| compound | space group | case | method | result | experimental value |
|---|---|---|---|---|---|
| Ga₄Se₃S | Cm | - | r2SCAN+D4 | computed minimum direct band gap 1.589 eV | - |
| Cd2In2O5 | R3m | (11-20) surface, 7.1 Å film | HSE | computed minimum direct band gap 1.931 eV | - |
| InGa₃Al₂N₆ | C2 | - | optPBE-vdW | computed minimum direct band gap 1.953 eV | - |
| MgZnS₂ | P3m1 | (112̄0) surface, 9.7 Å film | HSE12 | computed minimum direct band gap 4.379 eV | - |
| GaAl₂AsSb₂ | I4̄m2 | (100) surface, 8.5 Å film | HISS | computed minimum direct band gap 1.726 eV | - |
| Cs₂SiH₂F₄ | C2/m | (010) surface, 5.9 Å film | N12-SX | computed minimum direct band gap 5.090 eV | - |
| Bi₂Te₃ | Pnma | - | r2SCAN+D3(BJ) | computed minimum direct band gap 0.815 eV | Bi2Te3 (R-3m): smallest direct gap = 0.18 eV |
| HfSnS4 | Pmc21 | sheet, 1 layer | TASK | computed minimum direct band gap 1.948 eV | - |
| RbPS3 | Immm | (110) surface, 21.4 Å film | GGA-PBEsol | computed minimum direct band gap 1.717 eV | - |
| MgCd2S2Se | Imm2 | - | HSE | computed minimum direct band gap 2.388 eV | - |
| Ra₂CaWO₆ | Fm3̄m | - | GGA-PBEsol | computed minimum direct band gap 2.818 eV | - |
| PtBiSe | P2₁3 | (001) surface, 6.4 Å film | r²SCAN | computed minimum direct band gap 0.560 eV | - |
| Rb2PdCl3I | Amm2 | (110) surface, 10.3 Å film | sX-LDA | computed minimum direct band gap 2.150 eV | - |
| NaAgIn₂Te₄ | I4̄2m | - | HISS | computed minimum direct band gap 1.343 eV; hole effective mass mh* harmonically averaged over directions 0.356 mₑ | - |
| Cu₂GeS₂Te | Imm2 | (100) surface, 7.8 Å film | HSEsol | computed minimum direct band gap 1.144 eV | - |
| RhAsP | P2₁ | - | GGA-PBEsol | computed minimum direct band gap 0.622 eV | - |